- AuBiInNi3(11-20) surface (space group P3m1), 8.8 Å slab: DFT-r2SCAN surface energy σ 0.74 J/m2
- Rb2Te5(110) surface (space group C2/m), 20.2 Å slab: sX-LDA (remark: doubtful: it includes the strain energy of another functional's geometry) surface energy σ 0.17 J/m2